A statistically disordered mixed crystal of Zn0.25Ni0.75CO3 [R-3c] was studied in HSE06, where its calculated band gap equals 5.3 eV.

A statistically disordered mixed crystal of GdGa0.875V0.125O3 [Pnma] was studied in HSE06, where its calculated band gap equals 3.1 eV.

Within HSE06, a random alloy of Ni1.833Zn1.167V2O8 [Cmce] is found to have a calculated band gap of 4.1 eV.

A random alloy of V0.75Mn0.25O2 [Pmma] was studied in HSE06, where its calculated band gap equals 1.5 eV.